DFT results

compound, symmetry, method, mean atomic volume of the crystal at the computed melting point from first-principles molecular dynamics [Å^3/atom]
Ga₁₂IrSc₄, No. 229, "ab initio molecular dynamics (r²SCAN, at a learned potential's melting point)", 18.00
ZnHf₂, No. 139, "ab initio molecular dynamics (r²SCAN, at a learned potential's melting point)", 20.36